Simulation summary

compound; system; method; remark; result
(101)-oriented α-cristobalite SiO₂ with a single-silanol surface concentration of 4.9 × 10¹⁴ cm⁻²; "N atom (in C3H10N, which has no bond to the surface; bonded to 2 H and 2 C; donating 2 H bonds to O) of reacted HNEtMe (turned into C3H10N (with H from the slab, with no bond to the surface)), coverage 0.61 per nm²"; r²SCAN ΔSCF on r²SCAN+rVV10 geometries; "its lab check passed, but had no case like this; other products may be lower"; N 1s core-level binding energy (CLBE, from the surface's pre-adsorption vacuum level, aligned to one measured peak) 406.84 eV
β-Si₃N₄ (0001) surface without adsorbates; "surface N atom (bonded to 2 Si, and to C of the adsorbate; 0.3 Å below the adsorbate-free surface's top heavy atom) beside intact adsorbed acetic acid, coverage 0.67 per nm²"; PBEsol ΔSCF on r²SCAN+rVV10 geometries; "its lab check passed, but had no case like this; the surface is metastable, as it has a lower form; at best metastable, as a reacted form is lower"; "N 1s core-level binding energy (CLBE, from the surface's pre-adsorption vacuum level, aligned to one measured peak) 403.90 eV; N 1s BE shift from the substrate signal 1.09 eV"